First-principles data

Zn$_{23}$Be$_{2}$S$_{24}$ (space group P1, No. 1), neutral Zn vacancy (V$_{Zn}$)
functional: DFT (r2SCAN)
change of the net moment by a vacancy: 0.00 μB

Sr3Te2Br2 (space group R-3m)
functional: hybrid DFT (HSE06)
theoretical band gap: 3.19 eV

SrMg$_{15}$O$_{16}$ (space group Im-3m, No. 229)
functional: DFT (r2SCAN)
theoretical band gap: 5.22 eV

Rb$_{3}$Sc$_{2}$AlF$_{12}$ (space group P-1, No. 2)
functional: DFT (r2SCAN)
net magnetic moment: 0.00 μB/atom

L10 PdHg(101) slab
functional: PET-MAD
adsorption energy of whole H2O by a learned potential, which relaxed the structures: -0.22 eV

BiRhO3 (space group Cmcm)
functional: DFT (r2SCAN)
bulk modulus: 152 GPa

Hf$_{4}$N$_{5}$(001) slab (space group I4/m, No. 87)
functional: the study of adsorption in BEEF-vdW (on RPBE's structures)
spread of the adsorption energy of H over BEEF-vdW's ensemble: 0.23 eV
spread of the adsorption energy of OH over BEEF-vdW's ensemble: 0.32 eV
spread of the adsorption energy of H less that of OH over BEEF-vdW's ensemble: 0.10 eV

La$_{16}$Ni$_{7}$VO$_{24}$F$_{16}$ (space group P-1, No. 2)
functional: r2SCAN+U
shear modulus: 49 GPa
Young's modulus: 128 GPa

Ti$_{3}$W$_{2}$Si$_{3}$O (space group P6$_{3}$/mcm, No. 193)
functional: DFT (r2SCAN)
volume: 13.4 Å³/atom

KSn$_{2}$Sb$_{2}$ (space group R-3m, No. 166)
functional: r2SCAN+rVV10
volume: 33.2 Å³/atom

MgHgGe2P4 (space group I-4)
functional: DD-r2SCANH with spin-orbit coupling
theoretical band gap: 1.84 eV

ScNb2Al3 (space group Cmmm), (131) surface
functional: DFT (r2SCAN)
surface energy: 1.70 J/m2

Ga$_{2}$SbAs (space group Pmc2$_{1}$, No. 26)
functional: hybrid DFT (HSE06)
theoretical least direct gap: 0.64 eV
theoretical band gap with spin-orbit coupling: 0.49 eV
experimental value: GaAs0.5Sb0.5 (alloy, F-43m): band gap 0.81 eV

Cs$_{4}$TaAsS$_{3}$ (space group P-1, No. 2)
functional: HSE06+D3
volume: 36.1 Å³/atom

corundum-type In$_{2}$O$_{3}$
functional: hybrid DFT (HSE06)
theoretical band gap: 2.78 eV
experimental value: optical gap 3.7 eV (corundum (α))

W3TeS5 (space group C2/m)
functional: hybrid DFT (HSE06)
theoretical least direct gap: 1.00 eV
theoretical band gap with spin-orbit coupling: 0.82 eV

W₃TaSc₈NaC₉F₆ (space group Cm, #8)
functional: DFT (r2SCAN)
shear modulus: 66 GPa
Young's modulus: 158 GPa

NaBa$_{31}$O$_{31}$Br (space group I4mm, No. 107)
functional: PBE0
formation energy: -2.54 eV/atom

Hf$_{6}$Sn$_{3}$C$_{4}$ (space group P-6m2, No. 187)
functional: DFT (PBEsol)
net magnetic moment: 0.00 μB/atom

Mg$_{2}$HfSn$_{2}$Se$_{8}$(10-1) slab (space group C2/m, No. 12)
functional: r2SCAN+rVV10
surface energy: 0.49 J/m2

Ga6SnO10F2 (space group C2/m)
functional: G0W0 from r2SCAN
theoretical band gap by G0W0: 4.53 eV

Pt3Ga3Ge4 (space group Im-3m), interstitial H
functional: DFT (r2SCAN)
binding energy of one added H atom: -1.03 eV
volume that one added H atom takes up: 5.5 Å³
change of the cell's net moment with one H atom added: 0.00 μB

BaZnS$_{2}$(111) slab (space group C2/c, No. 15)
functional: r2SCAN+rVV10
surface energy: 0.54 J/m2

V$_{2}$O$_{5}$ (space group C2/m, No. 12)
functional: r2SCAN+D4
bulk modulus: 55 GPa
experimental value: V2O5 (Pmmn): bulk modulus 50 GPa